Simulation summary

Task: estimate the DFT-HSE06 result for orthorhombic BaMgS2 in Pmmn.
Answer: lattice constant a 4.237 Å, lattice constant b 5.045 Å, lattice constant c 9.496 Å, density 3.694 g/cm³, mean distance to the nearest neighbour 2.644 Å and mean distance from S to its nearest neighbour 2.502 Å